one Fe atom on free-standing monolayer 1H-MoS2 with a 21.8° tilt boundary of pentagons and heptagons, with S-S bonds was studied in RPBE on r²SCAN+rVV10 geometries (remark: not checked against measurements; a trap on the path costs more to leave; leaving the opening costs more), where its barrier to pass through the sheet from where it lands equals 0.01 eV.

Within rev-vdW-DF2//r²SCAN+rVV10, the reaction OH* + Hthd → thd* + H2O (Hthd = 2,2,6,6-tetramethyl-3,5-heptanedione (enol)) on a-HfO₂ (6.7 OH/nm²) (2.39 nm² cell) (remark: not checked against measurements; one patch of a glass that a learned potential made; other bonds change too) is found to have a reaction energy (from the separated reactants to the separated products) of -0.29 eV and a desorption energy of the gaseous product of 0.86 eV.

Within ωB97X-D3(BJ), gaseous ZnMe(OAc)⁻ (doublet, anion of: (acetato)(methyl)zinc) (remark: the ion is at best metastable) is found to have a zero-point energy of 2.301 eV.

an isolated pair of neutral Be and Co atoms (lowest electronic state found, relative to the separate atoms) was studied in scalar-relativistic r²SCAN (remark: not checked against measurements), where its interaction energy (0.1 Å apart) equals 7789.8 eV, its interaction energy (0.125 Å apart) equals 5447.2 eV, its interaction energy (0.15 Å apart) equals 3988.0 eV, its interaction energy (0.2 Å apart) equals 2303.3 eV, its interaction energy (0.25 Å apart) equals 1416.7 eV and its interaction energy (0.3 Å apart) equals 917.7 eV.

Within r²SCAN, Zn interstitial in a-ZrO₂ (charge +2, mean over cells' lowest sites) (remark: this method missed its lab check; a learned potential made the glass) is found to have a distance from Zn to its nearest atom of 1.94 Å.

A substitutional germanium impurity at the titanium site (Ge_Ti) in anatase TiO₂ [I4₁/amd] (charge +1, spin 1/2, about Cs symmetry, nucleus: O with 1 Ge at 1.88 Å and 2 Ti at 1.93 to 2.04 Å, 2.64 Å from the atom with the most spin, mean of 2 alike) was studied in HSE, where its isotropic ¹⁷O hyperfine coupling a equals -7.37 MHz, its axial ¹⁷O hyperfine coupling b (A∥ = a + 2b) equals -6.76 MHz, its quadrupole coupling eQVzz/h of ¹⁷O equals -3.94 MHz, its field-gradient asymmetry η equals 0.17, its net spin on the atom (in its Voronoi cell) equals 0.036 electrons and its net s spin on the atom (in its PAW sphere) equals 0.001 electrons.

the gas-phase dissociative ionization e⁻ + GeF4(NMe3) → GeF4⁺ + NMe3 + 2 e⁻ was studied in ωB97M-V//ωB97X-D3(BJ) (remark: not checked against measurements), where its thermochemical threshold energy at 0 K equals 15.69 eV.

one W atom on free-standing monolayer 1H-WS2 with one S vacancy in the upper face was studied in r²SCAN+rVV10 (remark: not checked against measurements; from below, a trap on the path costs more to leave; assumes that the spin changes freely), where its barrier to pass through the sheet from where it lands (from above) equals 4.12 eV and its barrier to pass through the sheet from where it lands (from below) equals 2.67 eV.

Cu3Au-type ScIr₃ was studied in RPBE, where its lattice constant a equals 3.965 Å.

gaseous BeI (name: beryllium monoiodide) was studied in binary-encounter-Bethe (BEB) theory on Hartree-Fock orbitals with an ωB97M-V threshold (remark: not checked against measurements), where its peak total electron-impact ionization cross section equals 7.77 Å² and its electron energy at the peak of the ionization cross section equals 50 eV.

the gas-phase dissociative ionization e⁻ + Sn(NEtMe) → Sn + NEtMe⁺ (rearranged) + 2 e⁻ was studied in r²SCAN-D4//ωB97X-D3(BJ) (remark: not checked against measurements; an atom's spin-orbit lowering may be too small), where its thermochemical threshold energy at 0 K equals 7.77 eV.

The reaction O-H* + Ta(NtBu)(NMe2)3 → O-Ta(NHtBu)(NMe2)3* (Ta(NtBu)(NMe2)3 = (tert-butylimido)tris(dimethylamido)tantalum) at a full inhibitor layer of (dimethylamino)trimethylsilane (bound by SiMe3(NMe2) + H* → SiC3H9* + C2H7N; 0.7 per nm²) on methylated amorphous SiO₂ with 2.8 Si-CH₃/nm² and 1.4 OH/nm² (model of SiOCH) (1.45 nm² cell, gas at 10 Pa) was studied in transition-state theory on rev-vdW-DF2//r²SCAN+rVV10 (remark: not checked against measurements; one patch of a glass that a learned potential made; the product can fall back, so it assumes a further step that takes 1 s; the slab may have a lower form; with estimated vibrations), where its log10 of the net rate per site in s⁻¹, ignoring competing reactions (150 °C) equals -5.6, its log10 of the net rate per site in s⁻¹, ignoring competing reactions (250 °C) equals -7.5 and its log10 of the net rate per site in s⁻¹, ignoring competing reactions (350 °C) equals -9.2.